When the (11-20) surface of BaCd2SbBi (P3m1) (4.9 Å film) is calculated with revPBE, the calculated E$_{gap}$ is 1.26 eV.
We ran r²SCAN+SOC on ZnSiBi2 (I-42d) (remark: doubtful: it includes the strain energy of another functional's geometry) and found that its formation energy per atom is 0.23 eV/atom.
When the (100) surface of Sr$_4$MgZnN$_4$ (Cmmm) (10.8 Å thick) is calculated with DFT (PBEsol), the electron affinity is 2.93 eV.
We ran DFT (PBEsol) on RhCo (R-3m) and found that its near-Fermi-level density of states (DOS, window half-width ≈ 0.2 eV) is 1.413 states/eV per atom, its average band velocity magnitude at E$_F$ is 3.626 10⁵ m/s and its largest local magnetic moment (spin contribution) is 1.899 μB.